Relaxed structures from a DFT study of the reaction Si-H* + Al(iBu)3 → Si-Al(iBu)2* + isobutane (ligand exchange on a hydrogen-ended surface) on Si(100)-(2×1), with one H on each dimer atom

They can include metastable forms, forms that only their symmetry keeps from distorting, and reference structures, such as a clean host or a free molecule. Many lattices were held, and may come from another functional. Learned potentials proposed many of the starting structures, and made any amorphous part.

A slab (1 Al, 8 C, 41 H and 56 Si atoms), relaxed in r2SCAN+rVV10 with the first 32 atoms held:
106
Lattice="10.8715 0 0 0 10.8715 0 0 0 27.5" pbc="T T F"
H 0.806 0.806 6.005
H 6.239 0.804 6
H 1.912 1.912 6.005
H 7.35 1.914 6
H 3.524 3.524 6.005
H 8.957 3.522 6
H 4.63 4.63 6.005
H 10.068 4.632 6
H 0.804 6.239 6
H 6.242 6.242 6.005
H 7.348 7.348 6.005
H 1.914 7.35 6
H 3.522 8.957 6
H 8.959 8.959 6.005
H 4.632 10.068 6
H 10.066 10.066 6.005
Si 0 0 6.928
Si 5.436 0 6.928
Si 2.718 2.718 6.928
Si 8.154 2.718 6.928
Si 0 5.436 6.928
Si 5.436 5.436 6.928
Si 2.718 8.154 6.928
Si 8.154 8.154 6.928
Si 4.077 1.359 8.287
Si 9.513 1.359 8.287
Si 1.359 4.077 8.287
Si 6.795 4.077 8.287
Si 4.077 6.795 8.287
Si 9.513 6.795 8.287
Si 1.359 9.513 8.287
Si 6.795 9.513 8.287
Si 8.13 0.023 9.642
Si 5.461 2.692 9.64
Si 10.847 2.743 9.641
Si 8.177 5.411 9.641
Si 2.694 5.46 9.642
Si 0.021 8.132 9.641
Si 5.413 8.175 9.642
Si 2.745 10.847 9.64
Si 1.359 1.358 10.905
Si 4.08 4.076 10.909
Si 6.795 6.792 10.914
Si 9.511 9.512 10.915
Si 6.797 1.36 11.083
Si 9.508 4.075 11.084
Si 1.355 6.796 11.079
Si 4.08 9.512 11.083
Si 0 0.005 12.221
Si 2.717 2.718 12.215
Si 5.439 5.429 12.228
Si 8.149 8.154 12.229
Si 8.156 2.714 12.491
Si 10.863 5.441 12.48
Si 2.712 8.156 12.476
Si 5.445 10.867 12.485
Si 9.586 1.264 13.72
Si 3.996 1.432 13.705
Si 1.434 4.002 13.703
Si 6.716 4.149 13.732
Si 4.152 6.72 13.706
Si 9.425 6.875 13.725
Si 6.892 9.443 13.731
Si 1.272 9.59 13.712
Si 2.21 0.505 14.924
Si 0.513 2.209 14.915
Si 4.904 3.228 14.925
Si 3.214 4.937 14.923
Si 7.637 5.945 14.948
Si 5.934 7.651 14.928
Si 10.349 8.675 14.934
Si 8.648 10.395 15.012
H 2.587 0.135 16.323
H 0.175 2.597 16.317
H 5.232 2.847 16.331
H 2.841 5.307 16.32
H 8.014 5.57 16.345
H 5.524 8.023 16.314
H 10.773 8.263 16.304
H 8.814 2.602 16.819
Al 7.945 0.287 17.248
H 7.153 2.698 17.333
H 7.998 8.139 17.251
C 8.115 2.223 17.578
H 6.122 9.646 18.083
C 7.895 8.415 18.314
H 9.897 9.291 18.378
C 7.171 9.768 18.401
H 6.123 7.178 18.565
H 10.618 1.985 18.673
H 9.848 7.586 18.825
H 8.835 3.738 18.929
H 7.64 6.339 18.931
C 9.3 8.53 18.897
C 8.571 2.67 18.976
C 7.117 7.299 19.006
C 9.818 1.904 19.414
H 9.585 0.837 19.547
H 7.12 10.082 19.453
H 6.574 3.103 19.716
C 7.453 2.518 20.001
H 9.251 8.813 19.955
H 7.143 1.471 20.089
H 6.987 7.531 20.069
H 10.205 2.267 20.371
H 7.774 2.854 20.992

A slab (1 Al, 8 C, 41 H and 56 Si atoms), relaxed in r2SCAN+rVV10 with the first 32 atoms held:
106
Lattice="10.8715 0 0 0 10.8715 0 0 0 27.5" pbc="T T F"
H 0.806 0.806 6.006
H 6.239 0.804 6
H 1.912 1.912 6.006
H 7.35 1.914 6
H 3.524 3.524 6.006
H 8.957 3.522 6
H 4.63 4.63 6.006
H 10.068 4.632 6
H 0.804 6.239 6
H 6.242 6.242 6.006
H 7.348 7.348 6.006
H 1.914 7.35 6
H 3.522 8.957 6
H 8.959 8.959 6.006
H 4.632 10.068 6
H 10.066 10.066 6.006
Si 0 0 6.928
Si 5.436 0 6.928
Si 2.718 2.718 6.928
Si 8.154 2.718 6.928
Si 0 5.436 6.928
Si 5.436 5.436 6.928
Si 2.718 8.154 6.928
Si 8.154 8.154 6.928
Si 4.077 1.359 8.287
Si 9.513 1.359 8.287
Si 1.359 4.077 8.287
Si 6.795 4.077 8.287
Si 4.077 6.795 8.287
Si 9.513 6.795 8.287
Si 1.359 9.513 8.287
Si 6.795 9.513 8.287
Si 8.13 0.024 9.643
Si 5.461 2.693 9.64
Si 10.848 2.743 9.642
Si 8.177 5.412 9.642
Si 2.693 5.46 9.642
Si 0.021 8.132 9.641
Si 5.413 8.176 9.643
Si 2.745 10.848 9.642
Si 1.36 1.359 10.909
Si 4.079 4.076 10.909
Si 6.796 6.794 10.916
Si 9.511 9.512 10.916
Si 6.795 1.36 11.083
Si 9.51 4.077 11.084
Si 1.355 6.798 11.08
Si 4.08 9.513 11.085
Si -0.001 0.005 12.223
Si 2.718 2.719 12.22
Si 5.437 5.431 12.226
Si 8.15 8.156 12.232
Si 8.155 2.715 12.487
Si 10.865 5.443 12.482
Si 2.711 8.157 12.479
Si 5.444 10.869 12.488
Si 9.584 1.266 13.718
Si 3.998 1.435 13.714
Si 1.436 4.005 13.708
Si 6.718 4.153 13.726
Si 4.151 6.718 13.706
Si 9.427 6.877 13.729
Si 6.892 9.445 13.734
Si 1.272 9.593 13.717
Si 2.206 0.51 14.93
Si 0.505 2.214 14.916
Si 4.917 3.229 14.93
Si 3.22 4.935 14.93
Si 7.636 5.946 14.948
Si 5.931 7.652 14.926
Si 10.348 8.679 14.939
Si 8.647 10.4 15.014
H 2.579 0.14 16.33
H 0.147 2.602 16.312
H 5.273 2.847 16.331
H 2.843 5.312 16.325
H 8.009 5.565 16.344
H 5.515 8.025 16.31
H 10.77 8.27 16.312
H 8.701 2.706 17.112
Al 7.949 0.248 17.265
H 7.878 8.084 17.274
C 8.101 2.124 17.826
H 7.098 2.578 17.801
H 6.077 9.688 18.099
C 7.775 8.363 18.336
H 9.832 9.09 18.42
C 7.133 9.755 18.412
H 10.767 2.15 18.597
H 5.918 7.254 18.568
H 7.373 6.305 18.916
H 9.652 7.397 18.883
C 9.176 8.381 18.94
H 9.348 4.32 18.978
C 6.918 7.296 19.009
H 10.079 0.585 19.05
C 8.698 2.271 19.236
C 10.093 1.655 19.303
H 7.101 10.088 19.46
C 8.736 3.734 19.673
H 7.732 4.165 19.68
H 8.055 1.727 19.944
H 9.135 8.678 19.994
H 6.804 7.517 20.076
H 10.528 1.741 20.303
H 9.162 3.846 20.676

A slab (1 Al, 8 C, 41 H and 56 Si atoms), relaxed in r2SCAN+rVV10 with the first 32 atoms held:
106
Lattice="10.8715 0 0 0 10.8715 0 0 0 27.5" pbc="T T F"
H 0.806 0.806 6.006
H 6.239 0.804 6
H 1.912 1.912 6.006
H 7.35 1.914 6
H 3.524 3.524 6.006
H 8.957 3.522 6
H 4.63 4.63 6.006
H 10.068 4.632 6
H 0.804 6.239 6
H 6.242 6.242 6.006
H 7.348 7.348 6.006
H 1.914 7.35 6
H 3.522 8.957 6
H 8.959 8.959 6.006
H 4.632 10.068 6
H 10.066 10.066 6.006
Si 0 0 6.928
Si 5.436 0 6.928
Si 2.718 2.718 6.928
Si 8.154 2.718 6.928
Si 0 5.436 6.928
Si 5.436 5.436 6.928
Si 2.718 8.154 6.928
Si 8.154 8.154 6.928
Si 4.077 1.359 8.287
Si 9.513 1.359 8.287
Si 1.359 4.077 8.287
Si 6.795 4.077 8.287
Si 4.077 6.795 8.287
Si 9.513 6.795 8.287
Si 1.359 9.513 8.287
Si 6.795 9.513 8.287
Si 8.13 0.024 9.643
Si 5.458 2.694 9.643
Si 10.847 2.743 9.64
Si 8.176 5.414 9.643
Si 2.695 5.459 9.643
Si 0.022 8.13 9.641
Si 5.414 8.176 9.642
Si 2.747 10.847 9.64
Si 1.363 1.36 10.903
Si 4.077 4.078 10.917
Si 6.796 6.797 10.918
Si 9.512 9.511 10.913
Si 6.795 1.36 11.084
Si 9.508 4.074 11.082
Si 1.358 6.795 11.081
Si 4.084 9.514 11.082
Si 0.007 0.002 12.212
Si 2.712 2.719 12.225
Si 5.44 5.435 12.231
Si 8.149 8.161 12.236
Si 5.443 0 12.491
Si 8.153 2.714 12.489
Si 10.863 5.437 12.478
Si 2.722 8.156 12.474
Si 9.584 1.254 13.704
Si 3.994 1.438 13.716
Si 1.424 4.001 13.716
Si 6.717 4.152 13.733
Si 4.154 6.722 13.714
Si 9.432 6.874 13.719
Si 6.887 9.447 13.743
Si 1.283 9.59 13.704
Si 2.205 0.505 14.929
Si 0.495 2.199 14.918
Si 4.903 3.239 14.93
Si 3.209 4.94 14.925
Si 7.644 5.949 14.945
Si 5.938 7.652 14.94
Si 10.363 8.67 14.919
Si 8.66 10.379 15.005
H 2.581 0.133 16.327
H 0.106 2.552 16.32
H 5.232 2.88 16.338
H 2.835 5.313 16.322
H 8.028 5.58 16.342
H 5.551 8.02 16.335
H 10.783 8.262 16.294
H 7.754 2.725 16.939
Al 8.542 0.323 17.321
H 8.59 8.246 17.573
H 6.563 1.769 17.776
C 7.64 2.003 17.764
H 9.639 3.857 18.236
H 6.617 9.587 18.257
H 10.414 9.78 18.377
H 7.184 4.609 18.608
C 8.57 8.649 18.599
C 9.36 9.971 18.619
H 10.174 2.297 18.876
C 9.489 3.135 19.048
H 6.521 7.978 18.961
C 7.108 8.901 18.965
C 8.034 2.677 19.086
H 10.221 7.392 19.235
C 7.114 3.855 19.401
H 6.069 3.536 19.463
H 8.629 6.651 19.467
C 9.184 7.594 19.515
H 9.346 10.387 19.637
H 7.932 1.941 19.899
H 9.784 3.618 19.984
H 7.032 9.351 19.962
H 7.381 4.335 20.348
H 9.178 7.939 20.555
